{"compound": "Fe2Nb2O7(010) surface", "space_group": "C2/m, No. 12", "system": "8.1 Å film", "method": "DFT (r2SCAN)", "net magnetic moment [μB/atom]": 0.73}
{"compound": "YbRu2P2", "space_group": "I4/mmm, No. 139", "system": "Ru_P×, 25-atom cell", "method": "DFT (r2SCAN)", "mean outward shift of the defect site's first shell of neighbours [Å]": 0.055, "largest shift of a host atom [Å]": 0.067}